Computed values

Cu24PdTi4Mo3Se32 [I-42m] was studied in r2SCAN, where its rigidity modulus equals 21 GPa and its elastic modulus equals 53 GPa.
hexagonal Li$_2$CaPt$_3$ [P6/mmm] was studied in r2SCAN, where its enthalpy of formation equals -0.8 eV per atom.
Within the study of adsorption in HSE06 (starting from r2SCAN's structures), the (010) surface of monoclinic Cu$_2$ZnSiTe$_3$S [Cm] (remark: at this coverage) is found to have an E$_{ad}$ of H using HSE06 of 0.65 eV.
The (001) surface of monoclinic YCu$_2$Te$_3$ [C2/m] was studied in r2SCAN+rVV10, where its vacuum work function equals 5.6 eV.